When neutral V_Ag in KAgC2 [#123] (32-atom cell) is calculated with r2SCAN+D3(BJ), the calculated largest spacing between adjacent energy levels near the Fermi level is 2.300 eV and the calculated ε(lowest unoccupied) − ε(highest occupied) is 0.075 eV.

When Fe_Pd in PdIn [#221] (6.25% Fe) is calculated with mTASK (remark: doubtful), the total spin moment per cell is 2.788 Bohr magnetons.

We ran r²SCAN on the Sc3NiC4 (100) surface [#71] (6.8 Å film) and found that its calculated bandgap energy is 0.00 eV. Measurements on bulk Sc3NiC4 (Immm) find a band gap of 0 eV (a metal, no gap).

When the (001) surface of Au5Zn2Al2 [C2/m] (20.7 Å film) is calculated with r²SCAN, the avg. NN distance rNN is 2.592 Å, the film thickness measured between the outermost atomic centers is 18.84 Å and the minimum nearest-neighbour distance is 2.510 Å.

When the In5P4Sb (010) surface [#44] (10.6 Å film) is calculated with GGA-PBEsol, the VBM depth below vacuum is 4.63 eV.

We ran r2SCAN+SOC on Ta8Pt [#69] and found that its calculated bandgap energy is 0.00 eV.

When Sb_Pb in Sr2PbSnO6 [#14] (1 in 4) is calculated with r2SCAN+SOC, the calculated largest spacing between adjacent energy levels near the Fermi level is 1.543 eV and the calculated ε(lowest unoccupied) − ε(highest occupied) is 0.000 eV.

We ran HSE on Zn2CuGaS4 [#121] and found that its calculated bandgap energy is 2.61 eV.

We ran r²SCAN on the IrCo2Ga (110) surface [#216] (6.2 Å film) and found that its surface energy is 1.78 J/m².

When γ-Ti3O5 is calculated with OFR2, the density of electronic states g(E) within roughly 0.4 eV on either side of the Fermi level is 0.689 states/eV per atom.

We ran r²SCAN on La2Ni2GeSi [#187] and found that its formation energy is -0.74 eV/atom.

We ran HSE on the SnZn2Sb2 (100) surface [#108] (16.6 Å film) and found that its density of electronic states g(E) within roughly 0.2 eV on either side of the Fermi level is 0.184 states/eV per atom.

We ran HSE on the Ba2SrS3 (10-10) surface [#164] (3.8 Å film) and found that its EA is 1.78 eV.

When Be2SnGeP4 [#82] is calculated with LDA, the conduction-band effective mass is 0.35 m_e.

We ran r²SCAN on the CaCu2Si (11-20) surface [#166] (6.1 Å film) and found that its work function φ is 4.13 eV.

We ran BEEF-vdW on Sc_Hf (site 2 of 2) in Hf2AsP [#160] (1 in 26) (remark: doubtful: it includes the strain energy of another functional's geometry) and found that its energy of substitution is -0.34 eV.